First-principles data

| crystal | case | theory | remark | result |
|---|---|---|---|---|
| amorphous SiO2 with an areal fluorine density of 4.1 atoms/nm² | etch step (*O)2SiF2 + ClF3(g) → (*O)SiF3 + *OClF2 (ClF3 breaking the Si-O back bond), at the Si that starts bonded to F at 1.56, F at 1.58, O at 1.60 and O at 1.61 Å, whose 1.61 Å bond breaks, 1.45 nm² cell | r²SCAN+rVV10 | one patch of a glass that a learned potential made; one site of one small amorphous model; the surface is metastable, as it has a lower form; charges from the smooth valence density | Bader charge of the reacting O atom at the transition state -1.45 e; Bader charge of the reacting Si atom at the transition state 3.29 e; Bader charge of the reacting Cl atom at the transition state 1.29 e; Bader charge of the reacting F atom at the transition state -0.72 e |
| clean α-Al2O3(1-102) surface | etch step *AlCl2 + HCl(g) → *AlCl2-Cl + H (on 1 Cl) (HCl splitting its H-Cl bond; once the site has reacted with 2 HCl), 1.22 nm² cell | r²SCAN+rVV10 | charges from the smooth valence density | Bader charge of the reacting O atom at the transition state -1.67 e; Bader charge of the reacting Al atom at the transition state 2.47 e; Bader charge of the reacting Cl atom at the transition state -0.55 e; Bader charge of the reacting H atom at the transition state 0.41 e |